Simulation summary

Calculations on the (010) surface of CdHg4SSe4 [Imm2] (8.6 Å film) with r2SCAN yield an average distance from each atom to its closest neighbor of 2.571 Å, a z_max − z_min of the slab's atomic positions of 7.153 Å and a shortest interatomic distance d_min of 2.484 Å.
Calculations on the (010) surface of Pb3SeTe2 [C2/c] (13.4 Å film) with r2SCAN yield an average distance from each atom to its closest neighbor of 2.981 Å, a z_max − z_min of the slab's atomic positions of 11.86 Å and a shortest interatomic distance d_min of 2.879 Å.
Calculations on a (010)-oriented surface of CuSnSbSe₃ [P2₁/m, monoclinic] (slab thickness = 4.0 Å) with PBEsol yield an average distance from each atom to its closest neighbor of 2.490 Å, a z_max − z_min of the slab's atomic positions of 2.398 Å and a shortest interatomic distance d_min of 2.327 Å.
Calculations on a (110)-oriented surface of Ti₂FeIr [P4/mmm, tetragonal] (slab thickness = 6.3 Å) with PBEsol yield an average distance from each atom to its closest neighbor of 2.517 Å, a z_max − z_min of the slab's atomic positions of 4.342 Å and a shortest interatomic distance d_min of 2.376 Å.
Calculations on the (10-10) surface of UIrAl [P-62m] (5.9 Å film) with PBEsol yield an average distance from each atom to its closest neighbor of 2.624 Å, a z_max − z_min of the slab's atomic positions of 4.690 Å and a shortest interatomic distance d_min of 2.519 Å.
Calculations on a (100)-oriented surface of Ni₅Ga₂Si [I4/mmm, tetragonal] (slab thickness = 5.4 Å) with r2SCAN yield an average distance from each atom to its closest neighbor of 2.390 Å, a z_max − z_min of the slab's atomic positions of 4.197 Å and a shortest interatomic distance d_min of 2.310 Å.
With r2SCAN, we obtain for the (100) surface of ZrCuSiP [P4/nmm] (3.6 Å film) an average distance from each atom to its closest neighbor of 2.371 Å, a z_max − z_min of the slab's atomic positions of 2.703 Å and a shortest interatomic distance d_min of 2.277 Å.
With r2SCAN, we obtain for a (100)-oriented surface of Mg₂ZnN₂ [I4/mmm, tetragonal] (slab thickness = 4.7 Å) an average distance from each atom to its closest neighbor of 1.894 Å, a z_max − z_min of the slab's atomic positions of 3.861 Å and a shortest interatomic distance d_min of 1.806 Å.
Calculations on a thin film exposing the (112̄0) face of BaPdAs (t ≈ 9 Å, outermost Pd atoms replaced with Pt) with PBEsol yield an average distance from each atom to its closest neighbor of 2.695 Å, a vertical distance between the top and bottom atoms of 6.700 Å and a distance from a substituted site to the nearest host atom in the film of 2.399 Å.
Calculations on a nanosheet of Ge₄SSe₂Te [Pm, monoclinic] (3-layer) with r2SCAN+rVV10 yield an average distance from each atom to its closest neighbor of 2.525 Å, a vertical distance between the top and bottom atoms of 13.85 Å and a mean layer spacing of 5.553 Å.
With r2SCAN, we obtain for a (010)-oriented surface of MgNi₂As [Cmcm, orthorhombic] (slab thickness = 4.8 Å) an average distance from each atom to its closest neighbor of 2.369 Å, a z_max − z_min of the slab's atomic positions of 3.323 Å and a shortest interatomic distance d_min of 2.264 Å.
Calculations on a (112̄0)-oriented surface of InSnSb [P6₃mc, hexagonal] (slab thickness = 4.2 Å) with PBEsol yield an average distance from each atom to its closest neighbor of 2.900 Å, a z_max − z_min of the slab's atomic positions of 2.648 Å and a shortest interatomic distance d_min of 2.864 Å.
With HSE06, we obtain for a (010)-oriented surface of double perovskite In₂MnNiO₆ (slab thickness = 10.6 Å) an average distance from each atom to its closest neighbor of 1.935 Å, a z_max − z_min of the slab's atomic positions of 9.955 Å and a shortest interatomic distance d_min of 1.773 Å.
With r2SCAN, we obtain for a (101̄0)-oriented surface of Sc₂Zn₃Al [P6₃/mmc, hexagonal] (slab thickness = 4.5 Å) an average distance from each atom to its closest neighbor of 2.701 Å, a z_max − z_min of the slab's atomic positions of 3.422 Å and a shortest interatomic distance d_min of 2.477 Å.
Calculations on a (101̄0)-oriented surface of PdNi₅ [P6̄2m, hexagonal] (slab thickness = 11.3 Å) with PBEsol yield an average distance from each atom to its closest neighbor of 2.416 Å, a z_max − z_min of the slab's atomic positions of 9.837 Å and a shortest interatomic distance d_min of 2.337 Å.
With r2SCAN, we obtain for the (100) surface of SrZnBiSb [I4/mmm] (9.0 Å film) an average distance from each atom to its closest neighbor of 2.935 Å, a z_max − z_min of the slab's atomic positions of 7.832 Å and a shortest interatomic distance d_min of 2.612 Å.